Relaxed structures from a DFT study of an N vacancy near the interface of h-BN on monolayer WSe2

They can include metastable forms and reference structures, such as a clean host or a free molecule. Learned potentials proposed many of the starting structures, and made any amorphous part.

A periodic cell (B84N83Se32W16, charge -2, net moment 1 μB), relaxed in r2SCAN+rVV10:
215
Lattice="13.1978 0 0 0 11.4296 0 0 0 16.7688" pbc="T T T"
Se 2.82 9.822 1.373
Se 1.149 1.249 1.599
Se 11.036 1.249 1.576
Se 4.376 1.257 1.613
Se 7.712 1.252 1.573
Se 2.768 4.144 1.568
Se 6.078 4.123 1.561
Se 9.371 4.103 1.579
Se 12.683 4.096 1.554
Se 1.098 7.028 1.624
Se 4.413 6.994 1.593
Se 7.721 6.976 1.568
Se 11.007 6.955 1.576
Se 6.059 9.818 1.594
Se 9.381 9.838 1.552
Se 12.692 9.796 1.601
W 2.755 0.097 3.241
W 6.069 0.307 3.236
W 9.374 0.3 3.236
W 12.674 0.294 3.24
W 1.137 3.205 3.243
W 4.421 3.226 3.239
W 7.712 3.158 3.236
W 11.044 3.158 3.239
W 2.766 6.025 3.243
W 6.092 6.017 3.238
W 9.359 6.015 3.238
W 12.618 5.969 3.243
W 10.973 8.847 3.239
W 4.302 8.945 3.24
W 7.76 8.872 3.237
W 1.322 9.021 3.242
Se 1.148 1.248 4.885
Se 11.033 1.248 4.901
Se 4.379 1.256 4.864
Se 7.711 1.252 4.896
Se 2.771 4.143 4.917
Se 6.08 4.122 4.914
Se 9.369 4.102 4.896
Se 12.68 4.095 4.931
Se 1.098 7.028 4.863
Se 4.417 6.995 4.889
Se 7.72 6.977 4.908
Se 11.004 6.957 4.905
Se 6.061 9.82 4.88
Se 9.379 9.839 4.921
Se 12.69 9.796 4.88
Se 2.822 9.822 5.11
B 9.254 0.154 8.347
B 6.897 0.971 8.317
N 8.312 1.243 8.336
B 4.54 1.786 8.335
B 11.14 1.787 8.338
N 5.954 2.059 8.31
B 8.783 2.603 8.297
N 10.197 2.876 8.324
B 6.424 3.421 8.299
N 7.839 3.69 8.272
B 10.667 4.238 8.34
B 8.31 5.052 8.313
N 9.725 5.326 8.331
N 7.368 6.14 8.345
B 10.197 6.686 8.346
B 7.84 7.501 8.338
N 9.254 7.775 8.339
B 9.725 9.136 8.342
B 7.368 9.952 8.342
B 11.612 10.768 8.349
N 6.426 11.041 8.34
B 2.655 0.154 8.405
N 4.069 0.426 8.382
N 10.668 0.426 8.357
B 0.299 0.972 8.372
N 1.713 1.244 8.404
N 12.553 2.06 8.361
B 2.183 2.603 8.367
N 3.598 2.876 8.354
B 13.024 3.421 8.365
N 1.24 3.693 8.37
B 4.069 4.237 8.355
N 5.482 4.509 8.358
N 12.08 4.51 8.39
B 1.712 5.054 8.373
N 3.126 5.326 8.378
B 5.955 5.869 8.362
B 12.553 5.87 8.387
N 0.769 6.141 8.396
B 3.599 6.687 8.382
N 5.013 6.958 8.398
N 11.611 6.958 8.386
B 1.241 7.502 8.38
N 2.655 7.775 8.394
B 5.483 8.318 8.369
B 12.083 8.319 8.363
N 0.299 8.591 8.382
N 6.897 8.59 8.351
B 3.126 9.136 8.397
N 4.541 9.407 8.387
N 11.139 9.407 8.35
B 0.77 9.952 8.391
N 2.183 10.224 8.441
N 8.781 10.224 8.363
B 5.011 10.767 8.358
N 13.025 11.041 8.375
B 7.843 3.757 11.34
N 8.774 2.672 11.505
N 6.448 3.461 11.523
N 2.662 0.183 11.632
N 9.254 0.204 11.586
B 4.079 0.452 11.619
B 10.668 0.471 11.606
N 0.297 1.011 11.642
N 6.902 0.998 11.558
B 1.714 1.276 11.639
B 8.308 1.294 11.553
N 4.549 1.819 11.614
N 11.129 1.837 11.634
B 5.967 2.091 11.57
N 2.178 2.641 11.642
B 3.6 2.907 11.633
B 10.179 2.925 11.625
B 5.504 4.532 11.637
N 10.165 6.713 11.613
B 11.592 6.983 11.624
N 1.255 7.525 11.644
N 7.876 7.491 11.582
B 9.268 7.827 11.587
N 5.512 8.326 11.641
N 12.08 8.345 11.612
B 0.305 8.615 11.629
B 6.923 8.588 11.596
N 3.143 9.154 11.641
N 9.736 9.182 11.583
B 4.56 9.419 11.632
B 11.149 9.447 11.6
N 0.776 9.979 11.631
N 7.382 9.965 11.581
B 2.194 10.247 11.635
B 8.789 10.266 11.581
N 5.023 10.787 11.611
N 11.615 10.81 11.611
B 6.437 11.058 11.585
B 13.031 11.076 11.628
B 12.544 2.101 11.655
N 12.992 3.47 11.671
B 1.224 3.73 11.66
N 4.084 4.264 11.653
N 10.576 4.303 11.732
B 12.025 4.559 11.693
N 1.714 5.084 11.666
B 3.138 5.35 11.668
N 6.055 5.857 11.725
N 12.537 5.902 11.665
B 7.518 6.083 11.716
B 0.765 6.169 11.659
N 3.641 6.699 11.67
B 5.078 6.954 11.683
B 2.682 7.788 11.652
B 9.581 5.392 11.757
B 2.667 0.189 14.85
N 8.324 1.279 14.845
N 2.194 10.259 14.821
N 8.794 10.259 14.849
B 9.266 0.19 14.856
N 4.081 0.461 14.853
N 10.68 0.461 14.867
B 0.311 1.006 14.893
B 6.91 1.006 14.87
N 1.725 1.278 14.862
B 4.552 1.821 14.889
B 11.151 1.821 14.902
N 5.967 2.095 14.88
N 12.565 2.094 14.906
B 2.196 2.638 14.903
B 8.795 2.639 14.889
N 3.61 2.91 14.899
N 10.209 2.911 14.905
B 6.438 3.456 14.893
B 13.036 3.455 14.917
N 1.253 3.727 14.917
N 7.852 3.728 14.896
B 4.081 4.272 14.904
B 10.68 4.272 14.921
N 5.494 4.544 14.879
N 12.093 4.544 14.896
B 1.724 5.088 14.918
B 8.323 5.089 14.917
N 3.139 5.361 14.908
N 9.738 5.361 14.935
B 5.966 5.904 14.892
B 12.566 5.904 14.898
N 0.781 6.175 14.894
N 7.38 6.176 14.908
B 3.61 6.722 14.9
B 10.21 6.721 14.919
N 5.025 6.993 14.875
N 11.624 6.993 14.884
B 1.253 7.537 14.9
B 7.852 7.536 14.911
N 2.667 7.809 14.886
N 9.266 7.81 14.906
B 5.495 8.354 14.886
B 12.095 8.354 14.896
N 0.311 8.626 14.885
N 6.91 8.626 14.888
B 3.137 9.171 14.868
B 9.737 9.171 14.889
N 4.552 9.442 14.864
N 11.151 9.442 14.887
B 0.782 9.987 14.87
B 7.38 9.987 14.874
B 5.023 10.802 14.87
B 11.623 10.803 14.889
N 6.438 11.076 14.864
N 13.037 11.076 14.881

A periodic cell (B84N83Se32W16, charge -1, net moment 2 μB), relaxed in r2SCAN+rVV10:
215
Lattice="13.1978 0 0 0 11.4296 0 0 0 16.7688" pbc="T T T"
Se 1.111 1.177 1.581
Se 4.407 1.186 1.584
Se 7.71 1.177 1.574
Se 11.009 1.186 1.584
Se 2.765 4.034 1.583
Se 6.079 4.039 1.553
Se 9.366 4.033 1.579
Se 12.681 4.039 1.557
Se 1.109 6.901 1.59
Se 4.409 6.891 1.58
Se 7.708 6.901 1.585
Se 11.011 6.891 1.58
Se 6.064 9.747 1.578
Se 12.666 9.748 1.582
Se 2.78 9.753 1.555
Se 9.381 9.753 1.551
W 2.754 0.204 3.24
W 6.064 0.226 3.236
W 9.353 0.204 3.236
W 12.664 0.226 3.24
W 1.102 3.084 3.243
W 4.447 3.109 3.239
W 7.701 3.084 3.236
W 11.047 3.109 3.239
W 2.765 5.94 3.243
W 6.053 5.92 3.238
W 9.364 5.941 3.238
W 12.652 5.919 3.243
W 1.15 8.824 3.243
W 4.4 8.799 3.24
W 7.748 8.825 3.237
W 11 8.799 3.239
Se 1.112 1.176 4.903
Se 4.41 1.185 4.892
Se 7.71 1.177 4.895
Se 11.006 1.186 4.892
Se 2.767 4.032 4.901
Se 6.081 4.038 4.921
Se 9.364 4.033 4.896
Se 12.678 4.038 4.927
Se 1.109 6.901 4.898
Se 4.413 6.892 4.902
Se 7.708 6.902 4.891
Se 11.008 6.892 4.901
Se 6.066 9.749 4.896
Se 12.664 9.748 4.899
Se 2.782 9.754 4.927
Se 9.379 9.754 4.922
B 9.255 0.176 8.347
B 6.899 0.993 8.315
N 8.313 1.265 8.333
B 4.541 1.808 8.337
B 11.14 1.809 8.341
N 5.955 2.081 8.309
B 8.784 2.625 8.3
N 10.198 2.898 8.324
B 6.426 3.442 8.302
N 7.84 3.712 8.272
B 10.668 4.259 8.342
B 8.312 5.074 8.316
N 9.726 5.348 8.329
N 7.369 6.162 8.345
B 10.198 6.707 8.348
B 7.841 7.522 8.338
N 9.255 7.796 8.337
N 6.899 8.612 8.342
B 9.726 9.157 8.34
N 11.14 9.429 8.345
B 7.369 9.973 8.335
B 5.012 10.789 8.342
B 11.611 10.79 8.347
N 6.427 11.062 8.328
B 2.656 0.176 8.38
N 4.07 0.448 8.367
N 10.669 0.448 8.357
B 0.3 0.994 8.364
N 1.714 1.266 8.39
N 12.554 2.082 8.357
B 2.185 2.626 8.368
N 3.599 2.898 8.353
B 13.025 3.443 8.368
N 1.242 3.714 8.372
B 4.07 4.259 8.355
N 5.483 4.531 8.354
N 12.081 4.531 8.387
B 1.713 5.075 8.375
N 3.127 5.348 8.371
B 5.957 5.891 8.361
B 12.554 5.891 8.389
N 0.77 6.163 8.395
B 3.6 6.708 8.372
N 5.014 6.98 8.386
N 11.612 6.98 8.384
B 1.242 7.523 8.372
N 2.656 7.796 8.37
B 5.485 8.34 8.355
B 12.083 8.34 8.36
N 0.3 8.612 8.365
B 3.127 9.157 8.365
N 4.541 9.428 8.354
B 0.771 9.973 8.365
N 2.184 10.246 8.386
N 8.783 10.246 8.354
N 13.026 11.063 8.358
B 7.846 3.783 11.344
N 8.776 2.695 11.505
N 6.45 3.485 11.524
N 2.664 0.206 11.632
N 9.256 0.227 11.585
B 4.082 0.475 11.619
B 10.671 0.493 11.606
N 0.299 1.033 11.643
N 6.905 1.021 11.557
B 1.717 1.298 11.64
B 8.311 1.317 11.552
N 4.552 1.842 11.614
N 11.131 1.859 11.635
B 5.97 2.114 11.57
N 2.18 2.663 11.643
B 3.602 2.929 11.634
B 10.182 2.947 11.626
B 5.505 4.555 11.638
N 10.167 6.735 11.611
B 11.594 7.005 11.624
N 1.257 7.547 11.645
N 7.878 7.513 11.58
B 9.27 7.848 11.585
N 5.514 8.348 11.642
N 12.082 8.368 11.611
B 0.307 8.637 11.629
B 6.926 8.61 11.595
N 3.145 9.176 11.642
N 9.738 9.204 11.582
B 4.562 9.442 11.632
B 11.151 9.469 11.599
N 0.778 10.002 11.631
N 7.384 9.987 11.58
B 2.197 10.27 11.635
B 8.791 10.289 11.58
N 5.026 10.809 11.61
N 11.618 10.832 11.611
B 6.44 11.08 11.584
B 13.033 11.098 11.628
B 12.547 2.124 11.655
N 12.994 3.492 11.672
B 1.226 3.752 11.66
N 4.086 4.287 11.654
N 10.579 4.325 11.732
B 12.027 4.581 11.693
N 1.716 5.107 11.667
B 3.14 5.372 11.669
N 6.056 5.88 11.725
N 12.539 5.925 11.666
B 7.519 6.104 11.715
B 0.767 6.192 11.66
N 3.643 6.721 11.672
B 5.08 6.977 11.684
B 2.684 7.811 11.653
B 9.585 5.413 11.756
N 8.327 1.302 14.847
B 2.67 0.213 14.875
B 9.268 0.213 14.856
N 4.083 0.484 14.867
N 10.682 0.484 14.866
B 0.313 1.029 14.901
B 6.913 1.03 14.87
N 1.728 1.301 14.877
B 4.555 1.845 14.887
B 11.153 1.845 14.899
N 5.969 2.118 14.88
N 12.568 2.117 14.911
B 2.199 2.661 14.904
B 8.797 2.662 14.886
N 3.613 2.933 14.901
N 10.211 2.933 14.904
B 6.441 3.479 14.889
B 13.038 3.478 14.915
N 1.255 3.75 14.917
N 7.854 3.751 14.895
B 4.084 4.295 14.905
B 10.682 4.295 14.919
N 5.497 4.567 14.883
N 12.095 4.567 14.9
B 1.727 5.111 14.917
B 8.326 5.112 14.913
N 3.141 5.384 14.916
N 9.741 5.384 14.937
B 5.97 5.927 14.893
B 12.568 5.927 14.896
N 0.784 6.198 14.895
N 7.382 6.199 14.908
B 3.613 6.744 14.911
B 10.212 6.744 14.917
N 5.027 7.016 14.888
N 11.626 7.016 14.886
B 1.255 7.559 14.909
B 7.854 7.559 14.91
N 2.67 7.832 14.913
N 9.268 7.832 14.907
B 5.498 8.376 14.9
B 12.097 8.376 14.898
N 0.313 8.648 14.902
N 6.912 8.649 14.896
B 3.14 9.193 14.901
B 9.739 9.193 14.889
N 4.555 9.465 14.898
N 11.153 9.465 14.892
B 0.784 10.009 14.898
B 7.383 10.009 14.879
N 2.197 10.282 14.877
N 8.796 10.282 14.856
B 5.026 10.826 14.886
B 11.625 10.826 14.891
N 6.441 11.099 14.875
N 13.039 11.098 14.899

A periodic cell (B84N83Se32W16, net moment 1 μB), relaxed in r2SCAN+rVV10:
215
Lattice="13.1978 0 0 0 11.4296 0 0 0 16.7688" pbc="T T T"
Se 1.522 1.036 1.576
Se 4.82 1.039 1.571
Se 8.122 1.036 1.57
Se 11.423 1.04 1.573
Se 3.169 3.899 1.575
Se 6.472 3.895 1.572
Se 9.771 3.898 1.573
Se 13.072 3.895 1.578
Se 1.523 6.754 1.578
Se 4.821 6.75 1.576
Se 8.123 6.753 1.573
Se 11.422 6.75 1.577
Se 3.171 9.608 1.575
Se 6.469 9.611 1.571
Se 9.773 9.608 1.572
Se 13.07 9.612 1.576
W 3.174 0.085 3.239
W 6.471 0.086 3.235
W 9.773 0.085 3.236
W 13.07 0.086 3.241
W 1.523 2.942 3.242
W 4.821 2.944 3.237
W 8.122 2.942 3.236
W 11.42 2.944 3.24
W 3.172 5.801 3.242
W 6.474 5.8 3.238
W 9.771 5.801 3.239
W 13.072 5.8 3.243
W 1.522 8.659 3.242
W 4.823 8.657 3.239
W 8.121 8.659 3.237
W 11.422 8.657 3.24
Se 1.523 1.035 4.906
Se 4.823 1.039 4.902
Se 8.121 1.036 4.899
Se 11.42 1.039 4.904
Se 3.172 3.897 4.906
Se 6.472 3.894 4.901
Se 9.768 3.897 4.903
Se 13.07 3.893 4.907
Se 1.523 6.754 4.909
Se 4.824 6.751 4.905
Se 8.121 6.755 4.903
Se 11.419 6.751 4.906
Se 3.174 9.61 4.905
Se 6.471 9.614 4.902
Se 9.771 9.61 4.902
Se 13.068 9.613 4.907
B 9.142 0.214 8.337
N 10.556 0.486 8.342
B 6.787 1.031 8.318
N 8.2 1.303 8.338
B 4.429 1.846 8.338
B 11.028 1.847 8.344
N 5.844 2.119 8.307
B 8.672 2.663 8.312
N 10.086 2.935 8.333
B 6.315 3.48 8.298
N 7.729 3.75 8.273
B 3.958 4.296 8.349
B 10.556 4.296 8.337
N 5.372 4.568 8.329
B 8.2 5.111 8.312
N 9.614 5.385 8.32
B 5.844 5.929 8.35
N 7.257 6.2 8.329
B 10.086 6.745 8.348
B 7.729 7.56 8.338
N 9.144 7.834 8.333
N 6.787 8.649 8.347
B 9.615 9.194 8.334
N 11.029 9.466 8.343
B 7.257 10.01 8.329
N 8.671 10.283 8.329
B 4.901 10.827 8.336
B 11.5 10.827 8.341
N 6.315 11.1 8.317
N 12.914 11.1 8.347
B 2.544 0.214 8.37
N 3.957 0.485 8.351
B 0.188 1.031 8.366
N 1.602 1.303 8.392
N 12.443 2.119 8.356
B 2.073 2.663 8.377
N 3.487 2.934 8.359
B 12.914 3.48 8.364
N 1.131 3.752 8.371
N 11.97 4.569 8.364
B 1.601 5.112 8.369
N 3.016 5.385 8.36
B 12.442 5.929 8.379
N 0.658 6.2 8.38
B 3.488 6.745 8.372
N 4.902 7.017 8.388
N 11.5 7.018 8.387
B 1.13 7.561 8.373
N 2.545 7.834 8.367
B 5.373 8.377 8.364
B 11.972 8.377 8.368
N 0.188 8.649 8.37
B 3.016 9.194 8.36
N 4.431 9.466 8.353
B 0.659 10.011 8.359
N 2.072 10.283 8.362
B 7.735 3.823 11.352
N 8.662 2.733 11.51
N 6.337 3.524 11.523
N 2.549 0.243 11.632
N 9.14 0.263 11.585
B 3.967 0.513 11.619
B 10.555 0.529 11.606
N 0.184 1.069 11.643
N 6.79 1.059 11.557
B 1.601 1.335 11.64
B 8.196 1.355 11.554
N 4.438 1.88 11.612
N 11.017 1.894 11.636
B 5.856 2.153 11.569
N 2.065 2.7 11.643
B 3.487 2.967 11.633
B 10.068 2.983 11.629
B 5.39 4.592 11.637
N 10.049 6.769 11.612
B 11.477 7.04 11.624
N 7.762 7.55 11.584
N 1.141 7.584 11.645
B 9.153 7.884 11.587
N 5.398 8.386 11.642
N 11.966 8.403 11.611
B 6.809 8.648 11.596
B 0.19 8.673 11.629
N 3.03 9.213 11.642
N 9.621 9.24 11.581
B 4.447 9.48 11.632
B 11.035 9.505 11.599
N 0.662 10.038 11.631
N 7.269 10.024 11.58
B 2.081 10.307 11.635
B 8.676 10.325 11.58
N 4.91 10.847 11.61
N 11.502 10.868 11.61
B 6.324 11.118 11.584
B 12.917 11.134 11.628
B 12.432 2.16 11.656
N 12.879 3.528 11.673
B 1.111 3.789 11.661
N 3.971 4.324 11.653
N 10.464 4.36 11.734
B 11.913 4.617 11.694
N 1.6 5.144 11.668
B 3.025 5.409 11.67
N 5.939 5.918 11.726
N 12.423 5.961 11.666
B 7.399 6.143 11.718
B 0.651 6.228 11.66
N 3.527 6.759 11.672
B 4.962 7.015 11.684
B 2.567 7.848 11.653
B 9.469 5.445 11.752
N 8.207 1.338 14.844
B 2.55 0.249 14.884
B 9.149 0.249 14.865
N 3.964 0.52 14.883
N 10.563 0.52 14.881
B 0.194 1.066 14.899
B 6.794 1.066 14.869
N 1.608 1.338 14.874
B 4.436 1.881 14.886
B 11.034 1.881 14.898
N 5.851 2.154 14.883
N 12.449 2.154 14.914
B 2.08 2.697 14.894
B 8.678 2.699 14.877
N 3.494 2.969 14.894
N 10.092 2.969 14.898
B 6.322 3.515 14.896
B 12.92 3.515 14.921
N 1.137 3.786 14.918
N 7.736 3.787 14.897
B 3.965 4.33 14.911
B 10.563 4.331 14.926
N 5.378 4.603 14.908
N 11.977 4.603 14.925
B 1.608 5.147 14.923
B 8.207 5.148 14.921
N 3.022 5.42 14.927
N 9.622 5.42 14.949
B 5.85 5.964 14.905
B 12.448 5.964 14.907
N 0.664 6.235 14.912
N 7.263 6.236 14.928
B 3.494 6.781 14.911
B 10.093 6.78 14.917
N 4.907 7.053 14.886
N 11.506 7.053 14.884
B 1.137 7.596 14.908
B 7.735 7.596 14.91
N 2.551 7.869 14.915
N 9.15 7.869 14.91
B 5.379 8.412 14.89
B 11.978 8.412 14.888
N 0.194 8.684 14.895
N 6.793 8.684 14.889
B 3.022 9.229 14.906
B 9.621 9.229 14.893
N 4.437 9.501 14.898
N 11.035 9.501 14.892
B 0.665 10.045 14.902
B 7.264 10.045 14.884
N 2.079 10.318 14.9
N 8.678 10.318 14.878
B 4.907 10.862 14.89
B 11.506 10.862 14.896
N 6.322 11.135 14.884
N 12.92 11.135 14.908

A periodic cell (B84N83Se32W16, charge +1), relaxed in r2SCAN+rVV10:
215
Lattice="13.1978 0 0 0 11.4296 0 0 0 16.7688" pbc="T T T"
Se 1.191 1.031 1.575
Se 4.493 1.038 1.575
Se 7.79 1.032 1.575
Se 11.092 1.038 1.575
Se 2.842 3.893 1.574
Se 6.146 3.891 1.575
Se 9.441 3.893 1.574
Se 12.745 3.891 1.575
Se 4.49 6.746 1.575
Se 11.09 6.747 1.575
Se 1.194 6.753 1.575
Se 7.792 6.753 1.575
Se 2.846 9.606 1.575
Se 6.142 9.608 1.574
Se 9.445 9.606 1.575
Se 12.741 9.608 1.574
W 2.845 0.082 3.239
W 6.142 0.082 3.239
W 9.444 0.082 3.239
W 12.741 0.082 3.239
W 1.195 2.938 3.239
W 4.494 2.942 3.239
W 7.794 2.938 3.239
W 11.093 2.942 3.239
W 2.842 5.797 3.239
W 6.144 5.797 3.239
W 9.441 5.797 3.239
W 12.743 5.797 3.239
W 1.195 8.657 3.239
W 4.495 8.652 3.239
W 7.794 8.657 3.239
W 11.094 8.653 3.239
Se 1.191 1.032 4.903
Se 4.493 1.038 4.903
Se 7.79 1.032 4.904
Se 11.092 1.038 4.904
Se 2.842 3.893 4.905
Se 6.145 3.891 4.904
Se 9.441 3.893 4.905
Se 12.745 3.891 4.904
Se 4.49 6.746 4.903
Se 11.09 6.747 4.904
Se 1.194 6.753 4.903
Se 7.792 6.753 4.904
Se 2.846 9.606 4.903
Se 6.142 9.608 4.905
Se 9.445 9.606 4.904
Se 12.741 9.608 4.905
N 12.542 2.143 8.35
B 13.013 3.503 8.35
N 1.229 3.775 8.348
B 1.7 5.136 8.35
N 3.114 5.409 8.348
N 2.643 7.857 8.347
B 3.114 9.219 8.347
N 4.529 9.49 8.349
B 0.758 10.035 8.347
N 6.414 11.124 8.348
N 13.013 11.123 8.344
B 2.643 0.238 8.368
B 9.243 0.238 8.374
N 4.057 0.509 8.373
N 10.656 0.509 8.377
B 0.288 1.054 8.351
B 6.886 1.054 8.356
N 1.701 1.327 8.375
N 8.3 1.327 8.386
B 4.528 1.869 8.357
B 11.129 1.869 8.359
N 5.943 2.143 8.356
B 2.172 2.686 8.355
B 8.772 2.686 8.367
N 3.587 2.959 8.357
N 10.185 2.959 8.37
B 6.412 3.503 8.359
N 7.828 3.776 8.372
B 4.056 4.319 8.353
B 10.658 4.319 8.36
N 5.471 4.593 8.379
N 12.069 4.592 8.372
B 8.299 5.136 8.367
N 9.713 5.409 8.369
B 5.941 5.953 8.382
B 12.542 5.953 8.374
N 0.757 6.224 8.374
N 7.356 6.224 8.398
B 3.586 6.769 8.354
B 10.187 6.771 8.363
N 5.001 7.042 8.385
N 11.599 7.042 8.386
B 1.229 7.585 8.354
B 7.828 7.586 8.366
N 9.242 7.858 8.363
B 5.471 8.402 8.36
B 12.071 8.402 8.358
N 0.287 8.673 8.354
N 6.886 8.674 8.364
B 9.714 9.22 8.353
N 11.128 9.49 8.351
B 7.357 10.036 8.352
N 2.171 10.307 8.361
N 8.77 10.308 8.369
B 4.999 10.851 8.35
B 11.6 10.851 8.35
N 2.643 0.245 11.623
N 9.232 0.254 11.623
B 4.057 0.517 11.623
B 10.649 0.514 11.623
N 0.279 1.061 11.623
N 6.885 1.064 11.623
B 1.697 1.332 11.623
B 8.289 1.34 11.623
N 4.536 1.884 11.623
N 11.116 1.881 11.623
B 5.948 2.15 11.623
B 12.537 2.149 11.623
N 2.166 2.695 11.623
N 8.761 2.733 11.623
B 3.581 2.964 11.623
B 10.184 2.959 11.623
N 6.439 3.537 11.623
N 12.994 3.515 11.623
B 1.22 3.783 11.623
B 7.829 3.795 11.623
N 4.06 4.326 11.623
N 10.608 4.335 11.623
B 5.461 4.594 11.623
B 12.055 4.604 11.623
N 1.696 5.142 11.623
B 3.111 5.414 11.623
B 9.691 5.411 11.623
N 5.979 5.938 11.623
N 12.526 5.956 11.623
B 0.753 6.23 11.623
B 7.365 6.216 11.623
N 3.597 6.769 11.623
N 10.144 6.751 11.623
B 5.009 7.044 11.623
B 11.588 7.037 11.623
N 1.227 7.587 11.623
N 7.836 7.55 11.623
B 2.645 7.86 11.623
B 9.239 7.871 11.623
N 5.476 8.398 11.623
N 12.055 8.397 11.623
B 0.281 8.675 11.623
B 6.881 8.667 11.623
N 3.115 9.221 11.623
N 9.705 9.22 11.623
B 4.526 9.494 11.623
B 11.123 9.494 11.623
N 0.751 10.037 11.623
N 7.355 10.028 11.623
B 2.168 10.311 11.623
B 8.763 10.316 11.623
N 5 10.855 11.623
N 11.59 10.855 11.623
B 6.41 11.122 11.623
B 13.008 11.128 11.623
N 7.357 6.224 14.849
B 2.643 0.238 14.879
B 9.243 0.238 14.873
N 4.057 0.509 14.874
N 10.656 0.509 14.87
B 0.288 1.054 14.896
B 6.886 1.055 14.891
N 1.702 1.327 14.872
N 8.301 1.328 14.861
B 4.528 1.869 14.89
B 11.129 1.869 14.888
N 5.943 2.143 14.891
N 12.542 2.143 14.897
B 2.172 2.686 14.892
B 8.772 2.686 14.88
N 3.587 2.959 14.89
N 10.186 2.959 14.877
B 6.412 3.503 14.888
B 13.013 3.503 14.898
N 1.229 3.775 14.899
N 7.828 3.776 14.875
B 4.056 4.319 14.894
B 10.658 4.319 14.887
N 5.471 4.593 14.868
N 12.069 4.593 14.876
B 1.7 5.136 14.897
B 8.299 5.137 14.88
N 3.115 5.409 14.899
N 9.713 5.409 14.878
B 5.941 5.953 14.865
B 12.542 5.953 14.873
N 0.757 6.224 14.873
B 3.586 6.769 14.893
B 10.187 6.771 14.884
N 5.001 7.042 14.862
N 11.6 7.042 14.862
B 1.229 7.585 14.893
B 7.828 7.586 14.881
N 2.643 7.857 14.9
N 9.242 7.858 14.884
B 5.471 8.402 14.887
B 12.072 8.402 14.89
N 0.287 8.673 14.893
N 6.887 8.674 14.883
B 3.114 9.219 14.9
B 9.714 9.22 14.894
N 4.529 9.49 14.898
N 11.128 9.49 14.896
B 0.758 10.035 14.9
B 7.357 10.036 14.895
N 2.171 10.307 14.886
N 8.771 10.308 14.878
B 5 10.851 14.897
B 11.6 10.851 14.897
N 6.415 11.124 14.899
N 13.013 11.124 14.903
